DFT results

According to DFT-r2SCAN, HfTaFe$_{2}$ intermetallic in #123 has a main component V$_{zz}$ of the EFG tensor at Hf of -6.97 ×10²¹ V/m², an EFG asymmetry parameter η at the Hf site of 0.82, a modulus of the hafnium nuclear quadrupole coupling e²Qq/h of 568 MHz, a highest nuclear quadrupole resonance frequency of hafnium of 113 MHz, a main component V$_{zz}$ of the EFG tensor at Ta of -4.23 ×10²¹ V/m² and an EFG asymmetry parameter η at the Ta site of 0.26.
At the r2SCAN+U level, K2WCl2F4 in C2/m shows an average Bader charge of K of 0.90 e, an average Bader charge of W of 2.58 e, an average Bader charge of Cl of -0.69 e and an average Bader charge of F of -0.75 e.